When YPtAl5 (P4/mmm) is calculated with DFT-r2SCAN, the mean atoms-in-molecules (AIM) basin volume for Y is 15.4 Å3, the mean atoms-in-molecules (AIM) basin volume for Pt is 39.8 Å3 and the mean atoms-in-molecules (AIM) basin volume for Al is 14.5 Å3.
We ran DFT-r2SCAN on Rb2SbO(OH)5 (No. 2) and found that its mean atoms-in-molecules (AIM) basin volume for Rb is 24.6 Å3, its mean atoms-in-molecules (AIM) basin volume for Sb is 9.2 Å3, its mean atoms-in-molecules (AIM) basin volume for O is 16.3 Å3 and its mean atoms-in-molecules (AIM) basin volume for H is 2.0 Å3.